First-principles data

- hydroxylated α-cristobalite SiO₂(101) (single silanols, 4.9 OH/nm²), reaction O-Si(OEt)3* + H2O2 → O-Si(OEt)2(OOH)* + EtOH (co-reactant's ligand exchange; following O-H* + Si(OEt)4 → O-Si(OEt)3* + EtOH; the grafted Si is bonded to one O of the surface), 1.63 nm² cell: transition-state theory on r2SCAN+rVV10 (remark: this method missed its lab check on barriers; a lower path may exist) log10 of the reaction rate per free site (s⁻¹) from the gas phase at 1 Torr and 100 °C -5.2, log10 of the reaction rate per free site (s⁻¹) from the gas phase at 1 Torr and 200 °C -3.9, log10 of the reaction rate per free site (s⁻¹) from the gas phase at 1 Torr and 300 °C -3.0, log10 of the reaction rate per free site (s⁻¹) from the gas phase at 1 Torr and 400 °C -2.4, base-10 logarithm of the forward reaction rate constant (s⁻¹) from the adsorbed complex at 100 °C -3.0, base-10 logarithm of the forward reaction rate constant (s⁻¹) from the adsorbed complex at 200 °C 0.2